Simulation summary

formula  case  functional  remark  result
SiO2 film on Si3N4  Si atom (bonded to 3 N at 1.67 to 1.70 Å and 1 Se at 2.72 Å; bonded to the added Se; 5.8 Å into the amorphous Si3N4 from the other interface) at an N dangling bond (backed by two Si) with Se in place of the N (charge +2; 5.3 Å into the amorphous Si3N4 from the interface) in a stack  HSE06 ΔSCF  atoms' shifts narrowly missed their lab check; one small model of the interface; the frozen core made Si's shifts 12% too large in test molecules  Si 2p CLS vs. the same atom with the defect absent 1.55 eV
a parallel bilayer of MgCl2 on HfS2 midway between AbC AbC and AbC BcA stacking  sites lettered from the bottom, anions in capitals, strained to a common lattice  r2SCAN+rVV10  not checked against measurements  ΔE_stack vs. AbC AbC 13.88 meV per unit cell; distance from the top atomic plane of the lower layer to the bottom atomic plane of the upper layer 3.218 angstrom; out-of-plane potential difference (top minus bottom, in vacuum) 77.0 mV